First-principles data

Calculations on a Σ5(310) Co grain boundary (variant 2) interstitially doped with B (site 2) and S (site 3) with PET-OMATPES (a learned potential) yield a per-defect segregation energy of -1.41 eV, a grain boundary energy of -0.547 J/m² and an excess volume V_ex of 1.24 Å.

Calculations on a Σ7(123) Ir GB whose interstitial site 1 is occupied by Cl with PET-MAD (a learned potential) yield a per-defect segregation energy of -1.63 eV and an excess volume V_ex of 1.22 Å.

With PET-MAD (a learned potential), we obtain for a (10-11) grain boundary in Ru with interstitial O at site 1 and substitutional O at the tight site a per-defect segregation energy of -0.963 eV, a grain boundary energy of -1.94 J/m² and an excess volume V_ex of 1.80 Å.

Calculations on a Σ17(223) boundary in copper with one Si atom inserted in cavity 1 and another in cavity 3 with PET-MAD (a learned potential) yield a per-defect segregation energy of -0.0301 eV, a grain boundary energy of 0.676 J/m² and an excess volume V_ex of 1.02 Å.

Calculations on a Σ17(410) grain boundary in Mo, second form, with its roomy atom taken out with PET-MAD (a learned potential) yield a per-defect segregation energy of -0.256 eV, a grain boundary energy of 3.00 J/m² and an excess volume V_ex of 0.666 Å.

Calculations on a Σ7(123) grain boundary in W with substitutional O at the tight site with PET-MAD (a learned potential) yield a per-defect segregation energy of -3.76 eV and an excess volume V_ex of 0.645 Å.

With PET-MAD (a learned potential), we obtain for a Σ5(310) grain boundary in Mo with S in hole 1 and C in hole 3 and C for its tight atom a per-defect segregation energy of -1.21 eV and an excess volume V_ex of 1.87 Å.

Calculations on a Σ27(552) grain boundary in Mo with S for its roomy atom and its tight atom taken out with r2SCAN (relaxing) yield a per-defect segregation energy of -1.93 eV, an excess volume V_ex of 0.971 Å and a resistance-area product of 1.112 fΩ m².